Simulation summary

compound  functional  energy depth of the first captured electron [eV]  lattice relaxation energy for the first electron [eV]
Mg–vacancy complex in HfO2 with the vacancy on an adjacent fourfold site at Δμ(O) = −4 eV  VASP (HSE06 single points, Freysoldt)  1.68  1.27